DFT results

We ran r2SCAN on r2SCAN+rVV10 geometries on a surface Mo atom (bonded to O and 10 Mo, and to O of the adsorbate; 1.1 Å below the adsorbate-free surface's top heavy atom; one of 3 alike) beside intact adsorbed RuO4 on O-covered Mo(110) (0.50 ML, threefold sites, 2×1) (areal coverage of 0.89 per square nanometer) (remark: partly dissociated, with a bond stretched by over 18%; at best metastable, as a reacted form is lower; a bond of the surface opens) and found that its Bader atomic charge q(Mo) in the electronic ground state is 0.58 e, its final-state Bader charge of Mo, including the core-hole charge is 0.15 e and its spread of initial-state Mo 3d5/2 binding-energy shifts over like sites (maximum minus minimum) is 0.14 eV.